Calculated properties

According to optB86b-vdW on r2SCAN geometries, Fe migration by the vacancy mechanism in V2AlC (P63/mmc) (on Al's site, paired with a vacancy of Al) (remark: the same calculation in r2SCAN missed its lab check; diffusion in real samples may be far faster) has an activation energy of diffusion with equilibrium vacancies (against bulk Al) of 3.83 eV. At the HSE06 on r2SCAN geometries level, an O atom (bonded to 2 Ga and 1 Zn; 3.70 Å from the defect) at an O vacancy holding two H (charge +2; as one H on metal and a hydroxyl; the missing O was bonded to 3 Ga; nearest metals Ga at 1.6 Å, Ga at 2.6 Å, Ga at 3.0 Å, Ga at 3.3 Å and Ga at 3.3 Å) in a-GaZnO (Ga:Zn = 5:1) (remark: such values missed their lab check; a learned potential made the glass) shows a quadrupole coupling C_Q of ¹⁷O of 5.37 MHz. At the BEEF-vdW on rev-vdW-DF2 geometries level, an ordered monolayer of the phosphonic acid C8H19O3P (R-PO(OH)2 → RPO3H* + H*, R = octyl, H* on a surface anion) on bare tetragonal SrTiO3(001), TiO2-ended (3.3 molecules per nm², 1 per cell) (remark: not checked against measurements) shows a reaction energy per molecule (from the uncoated surface and the gas, negative if favourable) of -3.16 eV. At the DD-PBE0 on HSE06 geometries level, Co on Si's site in zinc-blende SiGe (F-43m) (an ordered alloy, charge -2, spin 3/2, about Td symmetry, nucleus: Si with 4 Ge at 2.40 to 2.41 Å, 5.53 Å from the atom with the most spin, mean of 6 alike) shows a net spin on the atom (in its Voronoi cell) of 0.001 electrons. At the LAK + Landauer transport level, F at the Σ9 (114)[1-10] symmetric tilt boundary in face-centred cubic Ir (dopant on Ir site, 3.19 dopant atoms/nm²) (remark: the same calculation in r2SCAN missed its lab check on pure metals' clean boundaries; a lower structure may exist; may not be converged) shows a specific resistance added to the clean boundary's of 0.188 fΩ m², a specific resistance of 0.757 fΩ m², a mean electron reflection probability of 60.5 % and a Landauer conductance per area of 0.7987 ×10¹⁵ S/m². According to DFT-PBEsol, B3-type BeO with Zn at 4.17% cation-site occupancy (fully relaxed Be<sub>46</sub>Zn<sub>2</sub>O<sub>48</sub> supercell, one special quasi-random structure) (remark: not checked against measurements) has an energy relative to the wurtzite phase of 12.1 meV per formula unit. At the DFT-r2SCAN level, a-La<sub>2</sub>O<sub>3</sub>/a-SiO<sub>2</sub> interface with a nearby oxygen vacancy (interface 2, depth 3.3 Å into a-SiO<sub>2</sub>, first shell of 2 Si, Fermi energy at the a-La<sub>2</sub>O<sub>3</sub> VBM, molecular O<sub>2</sub> as reference) (remark: one site in one model; a nearby site is lower; a lower state of another sort isn't counted; not checked against measurements) shows a formation energy (charge +2) of 4.36 eV. According to PBEsol on r2SCAN+rVV10 geometries, the Mo(110)/w-Al<sub>0.67</sub>Sc<sub>0.33</sub>N(0001)/Mo(110) capacitor in short circuit (8 cation planes thick, ordered alloy with zigzag chains of the rarer cation, bcc Mo strained to fit the film, abrupt single-domain model, with 1/3 N removed for each outermost cation at its top interface, polarized toward the top interface) (remark: not checked against measurements) has an out-of-plane electric field in the film (negative if it opposes the polarization) of -0.3 MV/cm. According to RPBE on rescaled r2SCAN geometries, Cl trapped at a vacancy of Si in Mo<sub>3</sub>Si (trimolybdenum silicide) (No. 223) (Cl coordinated by 12 Mo, vacancy formation energy included, Cl referenced to Cl<sub>2</sub> gas and removed Si to elemental Si) (remark: not checked against measurements) has a solution energy (without zero-point energy) of 5.21 eV and a solution energy (with zero-point energy from r2SCAN) of 5.22 eV. At the DFT (LDA) level, HfO<sub>2</sub> (polar orthorhombic, Pca2_1) with Mg on 3.12% of cation sites and O-site vacancies of which 1.56% of O sites are compensating and 3.12% uncompensated (0 GPa, Hf<sub>31</sub>MgO<sub>61</sub> quasirandom supercell, single configuration, single domain, 1-axis on the long axis, 3-axis on the polarization vector as defined from cubic fluorite) (remark: not checked against measurements) shows a piezoelectric constant d33 of -3.3 pm/V, a piezoelectric constant d31 of -0.9 pm/V, a piezoelectric constant d32 of -1.8 pm/V, a piezoelectric constant d15 of -1.5 pm/V, a piezoelectric constant d24 of 7.7 pm/V and a piezoelectric constant d33,f of a clamped film (along c) of -4.26 pm/V. According to DFT-r2SCAN, substitutional Ru on Sc sites at the Al<sub>3</sub>Sc(111)/TiN(111) interface (Ti-terminated TiN) (solute on an Sc site 3.6 Å from the interface, one per 0.87 nm², 1:4 cell match, 0° rotation, TiN strain -3.4% and -3.4%) (remark: not checked against measurements; an idealized interface, with no sites tried inside the TiN) has a segregation energy from a substitutional site in bulk Al3Sc (negative if bound) of -0.01 eV. According to rev-vdW-DF2, a single Sn adatom on bare β-Si3N4(0001) (remark: the same calculation in r2SCAN+rVV10 missed its lab check on metal adatoms; the surface is metastable, as it has a lower form) has an adsorption energy from the free atom (negative if bound) of -4.030 eV. According to r2SCAN molecular dynamics, the recoil ejection of Si(OH)2 from the surface of (0001) surface of α-quartz SiO<sub>2</sub> bearing 9.7 geminal silanols per nm² (one trajectory at 0 K in a 1.44 nm² cell, Si(OH)<sub>2</sub> recoiling as a unit along the outward normal with 17.04 eV, with 2 Si-O bonds to the surface and Si 1.00 Å under the highest atom, departing fragment: kicked atoms with clinging ligands, less any broken away) (remark: may be off, as the trajectory didn't conserve energy well) has a greatest force pulling the departing fragment back of 9.38 eV/Å and a rise of the departing fragment at the greatest force of 1.07 Å. At the DD-r2SCAN level, the Sr–Sr complex (Sr<sub>La</sub>–Sr<sub>La</sub>) in rhombohedral perovskite lanthanum aluminate (ground-state structure at each charge state q) (remark: the pair may not be bound; not checked against measurements) shows a transition level above valence band (0/-2) of 0.71 eV. According to rev-vdW-DF2, the reaction HfCp2Cl2* + SiCl3* → HfCp2Cl* + SiCl4* on Si-terminated HfSi(210) (axes b < c < a) (remark: this method puts whole depositions too far uphill) has a reaction energy (each species adsorbed separately) of 2.27 eV. At the ωB97M-V/SMD//B3LYP-D4 level, the Si(CH<sub>3</sub>)<sub>3</sub>-NHSiH<sub>3</sub> + OH⁻ + N(CH<sub>3</sub>)<sub>4</sub>⁺ reaction (aqueous, Si-N cleavage, SiCN cluster model) (3 additional explicit water molecules, 1 M preassociated etchant, associative pathway) (remark: this method missed its lab check; ωB97M-V's Si-N barriers are far below those from measured etch rates) shows a Gibbs energy barrier at 25 °C (largest rise from the reactants or any minimum reached first) of 88.7 kJ/mol and a log10 of the Eyring rate per bond in s⁻¹ (25 °C, 1 mol/L of preassociated etchant) of -2.8. According to LAK on r2SCAN geometries, an In atom (bonded to 6 O; 2.98 Å from the defect) at interstitial H (charge -1; as a hydroxyl; nearest metals Ga at 2.3 Å, In at 2.6 Å, In at 2.8 Å, In at 2.8 Å and Ga at 3.0 Å) in amorphous In-Ga-Zn-O (In:Ga:Zn = 3:1:2) (remark: such values missed their lab check, which had only other elements; a learned potential made the glass; it may ionize in a larger cell; metals trap two of the electrons, and in HSE06 such forms are almost never as stable as charge +1) has a quadrupole coupling C_Q of ¹¹⁵In of 188 MHz. At the DFT-r2SCAN level, cleavage through a sheet of Bi on Rh sites in the (111) plane of Rh (rhodium) (No. 225) (Bi areal density 4.0 nm⁻², i.e. 1 per 4 in-plane primitive cells, uncharged cell, interlayer spacing 2.19 Å at the cut) shows a rigid separation energy (at a rigid opening of 0.25 Å) of 0.332 J/m², a rigid separation energy (at a rigid opening of 0.45 Å) of 0.822 J/m², a rigid separation energy (at a rigid opening of 0.65 Å) of 1.323 J/m², a rigid separation energy (at a rigid opening of 0.9 Å) of 1.875 J/m², a rigid separation energy (at a rigid opening of 1.4 Å) of 2.639 J/m² and a rigid separation energy (at a rigid opening of 2.2 Å) of 3.188 J/m². At the ωB97M-V with measured sublimation enthalpies level, the reaction MoO2I2(g) + 2 NH3(g) → Mo(s) + H2(g) + I2(g) + N2(g) + 2 H2O(g) (remark: this method missed its lab check) shows a reaction enthalpy at 298 K of 0.12 eV. According to HSE06 on r2SCAN geometries, an H atom (neighbours In at 1.88 Å (which has 5 O), In at 1.94 Å (4 O); nearest O at 2.53 and 2.71 Å) at an O vacancy holding two H (charge +2; as one H on metal and a hydroxyl; the missing O was bonded to 2 In and 1 Ga; nearest metals In at 2.0 Å, In at 2.1 Å, Ga at 2.8 Å, Ga at 3.0 Å and Ga at 3.4 Å) in amorphous In-Ga-Zn-O (In:Ga:Zn = 3:2:1) (remark: such values missed their lab check, which had only other elements; a learned potential made the glass) has a quadrupole coupling C_Q of ²H of 0.061 MHz and a field-gradient asymmetry η of 0.25. According to DD-PBE0 on HSE06 geometries, a Te-on-O substitution (Te<sub>O</sub>) in monoclinic zirconia (No. 14) (charge +1, spin 1/2, on the O site with 3 Zr at a mean 2.09 Å, about C1 symmetry, nucleus: O with 3 Zr at 2.05 to 2.31 Å, 2.64 Å from the atom with the most spin) (remark: this charge is never the stable one) has an isotropic ¹⁷O hyperfine coupling a of -19.9 MHz, an axial ¹⁷O hyperfine coupling b (A∥ = a + 2b) of -14.8 MHz, a quadrupole coupling eQVzz/h of ¹⁷O of -0.59 MHz and a net spin on the atom (in its Voronoi cell) of 0.094 electrons. According to DD-PBE0 on HSE06 geometries, the Hf–O complex (Hf<sub>La</sub>–O<sub>i</sub>) in A-type lanthanum oxide (charge +2, spin 1/2, about C1 symmetry, nucleus: O with 1 O at 2.43 Å and 5 La at 2.65 to 2.77 Å, with the most spin) has an isotropic ¹⁷O hyperfine coupling a of -57.0 MHz, an axial ¹⁷O hyperfine coupling b (A∥ = a + 2b) of -106 MHz, a quadrupole coupling eQVzz/h of ¹⁷O of -12.2 MHz and a net spin on the atom (in its Voronoi cell) of 0.708 electrons. At the PBEsol ΔSCF on r2SCAN+rVV10 geometries level, a C atom (bonded to 3 H and Hf) of intact adsorbed Hf(MeCp)2Me(OMe) on amorphous Al2O3 with 7.2 OH per nm² (coverage 0.45 per nm²) (remark: not checked against measurements; one small patch, and a learned potential made the glass; the surface is metastable, as it has a lower form; a bond of the surface opens) shows a core-level C 1s binding-energy shift (relative to C bonded to 3 H and Hf in gaseous Hf(MeCp)2Me(OMe)) of -0.50 eV. At the DFT-r2SCAN level, a Zn atom (bonded to 5 O at 2.05 to 2.19 Å) in a-InZnO (In:Zn = 1:5) (melt-quench model no. 4, without defects) (remark: such values missed their lab check; a learned potential made the glass) shows a quadrupole coupling C_Q of ⁶⁷Zn of 8.9 MHz and a field-gradient asymmetry η of 0.80. At the HISS level, a Si vacancy with added 2 H near the interface of nitrided SiO2 on 4H-SiC(11-20) (2.2 Å into the 4H-SiC from interface 1) (remark: one site in one model; a metastable level in HSE06; a broken-symmetry spin state; the same calculation in HSE06 missed its lab check) shows a transition level above valence band of 4H-SiC (+1/0) of 0.71 eV. According to r2SCAN on HSE06 geometries, the Ti–Zr complex (Ti<sub>Hf</sub>–Zr<sub>Hf</sub>) in polar orthorhombic hafnium oxide (No. 29) (charge -1, spin 1/2, about C1 symmetry, nucleus: Ti with 7 O at 2.03 to 2.39 Å, part of the defect and with the most spin) (remark: not checked against measurements; the electron may be partly the host's own) has a quadrupole coupling eQVzz/h of ⁴⁷Ti of 54.2 MHz. At the rev-vdW-DF2 level, an ordered monolayer of the amine C12H27N (R-NH2 → RNH2*, R = dodecyl) on bare RuAl(110) (5.32 molecules per nm², 2 per cell) (remark: not checked against measurements; r2SCAN+rVV10's magnetism here may be an artefact) shows a reaction energy per molecule (from the uncoated surface and the gas, negative if favourable) of -1.84 eV, a reaction energy per area (from the uncoated surface and the gas, negative if favourable) of -9.8 eV/nm² and a work function of the uncoated surface of 4.94 eV. At the DFT-r2SCAN level, a Ga atom (bonded to 4 O at 1.80 to 1.88 Å) in amorphous Ga-Zn oxide (Ga:Zn = 1:2) (defect-free, quenched sample 7) (remark: such values missed their lab check; a learned potential made the glass) shows a quadrupole coupling C_Q of ⁷¹Ga of -8.3 MHz and a field-gradient asymmetry η of 0.81. At the DFT (LDA) level, HfO<sub>2</sub>:Ce (Pca2₁, Ce on 12.5% of cation sites) (epitaxially strained to the (001) plane of the polar phase at -2% biaxial strain, in its own lowest-energy orientation, single Hf<sub>28</sub>Ce<sub>4</sub>O<sub>64</sub> SQS) (remark: not checked against measurements) shows an energy relative to the polar Pca21 film of -24.9 meV per formula unit. According to r2SCAN on r2SCAN+rVV10 geometries, a freestanding (111)-oriented ZrO<sub>2</sub> thin film 6 cation layers thick, cut from the ferroelectric orthorhombic Pca2_1 phase (polar axis c, 1 × (OH⁻ on +P face, H⁺ on −P face) per 46 Å² cell, 2 Gd on Zr sites and 1 O vacancy per cell, dopants in the central cation layers) (remark: not checked against measurements; the doped film is only metastable; sensitive to the arrangement of H; its sign can depend on which middle layer the dopants took) has a change on doping in the vacuum-level step (polarization's positive face minus polarization's negative face) of 0.54 eV. According to RPBE on r2SCAN geometries, Ir at an Ta site in a-Ta<sub>50</sub>N<sub>32</sub>O<sub>18</sub> (avg. over sites) (remark: not checked against measurements; a learned potential made the glass; only 1 site gave a value; sites were chosen for an easy hop of the host's atom) has an activation energy of the vacancy hop relative to Ta's own (barrier difference less binding) of 0.02 eV. According to ωB97M-V//ωB97X-D3(BJ), the gas-phase dissociation Sc(NH2)(NEtMe)2⁻ → Sc(NH2)(NEtMe)⁻ + NEtMe (remark: not checked against measurements) has a dissociation energy at 0 K of 3.23 eV.